First-principles data

Q: What does HSE06 give for TaNi5 (space group P2/m)?
A: The mean density of states in a window of roughly ±0.4 eV centred on E$_{F}$ is 0.464 states/eV per atom.

Task: estimate the HSE06 result for the (100) surface of WCoNi2 (space group I4/mmm) (3.5 Å film) (remark: doubtful: the cells may be in different spin or electronic states, so their differences needn't come from the stated change).
Answer: work function Φ 4.80 eV

Task: estimate the HSE06 result for Cu$_{3}$Al (space group P6$_{3}$/mmc, No. 194).
Answer: computed energy gap 0.00 eV

Q: What does HSE06 give for the (110) facet of BeCdSe$_{2}$ (space group I$\bar{4}$2d, No. 122) (4.0 Å thick layer)?
A: The avg. NN distance r$_{NN}$ is 2.254 Å, the slab thickness between the outermost nuclei is 2.881 Å and the min. internuclear distance is 2.137 Å.

Q: What does HISS give for the (11$\bar{2}$0) facet of Ta$_{2}$RuNiSi$_{2}$ (space group R3m, No. 160) (8.1 Å thick layer)?
A: The IP is 4.46 eV.

Task: estimate the r²SCAN+rVV10 result for substitutional Cl on the O site (site 1 of 3) in Ca$_{2}$Co$_{3}$O$_{8}$ (space group C2/m, No. 12) (substitution level 1/16) (remark: doubtful: it includes the strain energy of another functional's geometry).
Answer: substitution energy E$_{sub}$ 1.60 eV

Q: What does r²SCAN give for CuGa$_{2}$PSe$_{2}$ (space group I$\bar{4}$m2, No. 119)?
A: The K$_{0}$ is 76 GPa.

Q: What does HSE12s give for a nanosheet of TaO$_{2}$I (space group Cmcm, No. 63) (2 layers thick)?
A: The IP is 6.20 eV.

Q: What does MACE-MPA-0 (machine-learned potential) give for a neutral As vacancy (next to 4 In) in In2Al3PAs4 (space group R3m) (40-atom cell, from the pure elements)?
A: The formation enthalpy is 1.34 eV.

Q: What does r²SCAN give for Cs$_{2}$TcF$_{6}$ (space group P$\bar{3}$m1, No. 164)?
A: The mean density of states in a window of roughly ±0.4 eV centred on E$_{F}$ is 0.934 states/eV per atom.

Task: estimate the GGA-PBEsol result for the (100) facet of HgZn$_{2}$S$_{3}$ (space group Imm2, No. 44) (7.8 Å thick layer).
Answer: IP 5.91 eV

Task: estimate the r²SCAN+SOC result for substitutional Bi on the Sc site in Sc$_{4}$ZrN$_{4}$ (space group I4/m, No. 87) (substitution level 1/16).
Answer: mean density of states in a window of roughly ±0.4 eV centred on E$_{F}$ 0.348 states/eV per atom

Task: estimate the r²SCAN+D3(BJ) result for a nanosheet of Hf$_{2}$NbTe$_{2}$ (space group I4/mmm, No. 139) (1-layer slab) (remark: doubtful).
Answer: cleavage energy E$_{cl}$ 0.56 J/m2

Q: What does HSE06 give for 6H-perovskite Ba$_{3}$CaRu$_{2}$O$_{9}$ (remark: not the ground state)?
A: The computed largest gap near E$_{F}$ is 1.702 eV, the computed ε(lowest unoccupied) − ε(highest occupied) is 1.702 eV and the largest local magnetic moment (spin contribution) is 1.157 μ_B.

Task: estimate the MACE-MPA-0 (machine-learned potential) result for substitutional Au on the Ru site in Ba$_{2}$RuIrGa$_{6}$ (space group Fm$\bar{3}$m, No. 225) (substitution level 1/4).
Answer: substitution energy E$_{sub}$ 0.07 eV

Q: What does HSE06 give for BaMg2PtAg (space group Fmm2)?
A: The mean density of states in a window of roughly ±0.4 eV centred on E$_{F}$ is 0.384 states/eV per atom.

Task: estimate the r²SCAN result for Mg$_{2}$AuAg (space group P4/mmm, No. 123).
Answer: a 4.626 Å and unit-cell parameter c 3.308 Å

Q: What does HLE17 give for the (11-20) surface of PtAuBi2 (space group R-3m) (6.0 Å film)?
A: The mean density of states in a window of roughly ±0.2 eV centred on E$_{F}$ is 0.562 states/eV per atom.

Q: What does OFR2 give for ordered MoSe$_{1.5}$S$_{0.5}$ (space group P$\bar{1}$, No. 2)?
A: The mean density of states in a window of roughly ±0.4 eV centred on E$_{F}$ is 0.310 states/eV per atom.

Q: What does GGA-PBEsol give for substitutional Ni on the Ta site in fergusonite LuTaO$_{4}$ (space group C2/c, No. 15) (substitution level 1/4)?
A: The substitution energy E$_{sub}$ is 10.32 eV.

Task: estimate the rev-vdW-DF2 result for substitutional Pt on the Mg site in akimotoite (MgSiO$_{3}$) (space group R$\bar{3}$, No. 148) (substitution level 1/8).
Answer: net spin magnetisation per cell 1.998 μ_B and largest local magnetic moment (spin contribution) 1.302 μ_B

Q: What does PET-OMat-S (machine-learned potential) give for CaRu2CP (space group Cmcm) (remark: without LO-TO splitting)?
A: The ω$_{max}$(Γ) is 875 cm⁻¹.

Q: What does GGA-PBEsol give for a neutral Al monovacancy in TiNiAl$_{2}$ (space group P4/mmm, No. 123) (32 atoms/cell)?
A: The mean density of states in a window of roughly ±0.4 eV centred on E$_{F}$ is 0.660 states/eV per atom.

Q: What does WC give for Sr$_{2}$GaTe$_{4}$ (space group P2$_{1}$/m, No. 11)?
A: The mean density of states in a window of roughly ±0.4 eV centred on E$_{F}$ is 0.097 states/eV per atom.